Simulation summary

At the DFT (PBEsol) level, Ag2RaGeS4 in I-42m shows a net magnetic moment of 0.0 μB/atom.

According to r2SCAN meta-GGA, cubic YNi3Fe4O12 in Im-3, #204 (remark: the magnetic order is undecided) has a net magnetic moment of 0.6 μB/atom.